First-principles data

3C-SiC, Cl_C / HSE06 + a hydrogenic model with r2SCAN's band mass / (+/0) level relative to the valence band maximum: 2.19 eV / (+/0) level's depth below the conduction band minimum: 0.04 eV
sinoite (Si2ON2), Re_Si / DD-RSH-CAM (remark: spin-orbit coupling matters here, and is left out; less sure for a partly filled d or f shell; a charge may not be stable; the carriers may be the host's own; the host's gap may be too wide) / (3+/2+) level relative to the valence band maximum: 0.10 eV / (3+/2+) level's depth below the conduction band minimum: 8.01 eV
1T-HfS2, Na_i / HSE06 + a hydrogenic model with r2SCAN's band mass (remark: a lower state may be missing; this method missed its lab check) / (+/0) level relative to the valence band maximum: 1.81 eV / (+/0) level's depth below the conduction band minimum: 0.02 eV
wurtzite BeO (P63mc), Si on O's site / HSE06 (remark: not converged with the cell's size; an unsure finite-size correction; the host's gap may be too narrow) / (6+/4+) level relative to the valence band maximum: 1.92 eV / (6+/4+) level's depth below the conduction band minimum: 7.64 eV
adsorbed Hf atom (Hf_ad) on free-standing monolayer 1T-HfSe2 / r2SCAN+rVV10+SOC (remark: such values missed their lab check) / (2+/+) level relative to the valence band maximum: 0.15 eV / (2+/+) level's depth below the conduction band minimum: 0.63 eV / absolute (+2/+1) transition level (vacuum level = 0): -5.56 eV / (+/0) level relative to the valence band maximum: 0.32 eV / (+/0) level's depth below the conduction band minimum: 0.46 eV / absolute (+1/0) transition level (vacuum level = 0): -5.39 eV
monoclinic HfO2 (P21/c), B on O's site, on the 4e site with 3 Hf + 1 O neighbours at a mean 2.19 Å / DD-RSH-CAM / (3+/+) level relative to the valence band maximum: 4.41 eV / (3+/+) level's depth below the conduction band minimum: 2.37 eV / (-/3-) level relative to the valence band maximum: 5.56 eV / (-/3-) level's depth below the conduction band minimum: 1.23 eV
Cl_Se defect in freestanding single-layer 2H-WSe2 at +2% biaxial strain / r2SCAN+rVV10 (remark: depends on the cell's size; a carrier spreads over the cell; such values missed their lab check) / (+/0) level relative to the valence band maximum: 1.03 eV / (+/0) level's depth below the conduction band minimum: 0.42 eV / absolute (+1/0) transition level (vacuum level = 0): -4.41 eV
adatom of H on the S face on free-standing monolayer MoSSe (Janus 2H) / r2SCAN+rVV10 (remark: such values missed their lab check) / (+/0) level relative to the valence band maximum: 1.12 eV / (+/0) level's depth below the conduction band minimum: 0.55 eV / absolute (+1/0) transition level (vacuum level = 0): -4.76 eV / (0/-) level relative to the valence band maximum: 1.81 eV / (0/-) level's depth below the conduction band minimum: -0.15 eV / absolute (0/-1) transition level (vacuum level = 0): -4.07 eV
2H-MoTe2 (P6_3/mmc), Zn_i / DD-RSH-CAM (remark: a lower state may be missing; a less sure level; this method missed its lab check) / (2+/+) level relative to the valence band maximum: 0.44 eV / (2+/+) level's depth below the conduction band minimum: 0.70 eV / (+/0) level relative to the valence band maximum: 0.70 eV / (+/0) level's depth below the conduction band minimum: 0.44 eV
zinc-blende GaAs (F-43m), Li on Ga's site / r2SCAN with HSE06 band edges + a hydrogenic model with r2SCAN's band mass (remark: spin-orbit coupling matters here, and is left out) / (0/-) level relative to the valence band maximum: 0.03 eV / (0/-) level's depth below the conduction band minimum: 1.33 eV / (-/2-) level relative to the valence band maximum: 0.12 eV / (-/2-) level's depth below the conduction band minimum: 1.24 eV [lab value: GaAs (F-43m): defect level above the valence band = 0.51 eV (for Li, acceptor), defect level above the valence band = 23 meV (for Li, acceptor, one of two levels), defect level above the valence band = 0.05 eV (for Li, acceptor, second of two levels)]
substitutional defect O_Se in an unsupported 1T-SnSe2 sheet one monolayer thick / r2SCAN+rVV10 (remark: the carrier is lower when delocalised; such values missed their lab check) / (2+/0) level relative to the valence band maximum: -0.51 eV / (2+/0) level's depth below the conduction band minimum: 1.61 eV / absolute (+2/0) transition level (vacuum level = 0): -6.85 eV
alpha-quartz SiO2, N_i / r2SCAN with HSE06 band edges (remark: a lower state may be missing; a charge may not be stable; an unsure finite-size correction; the carriers may be the host's own; the host's gap may be too narrow) / (3+/2+) level relative to the valence band maximum: 0.30 eV / (3+/2+) level's depth below the conduction band minimum: 7.50 eV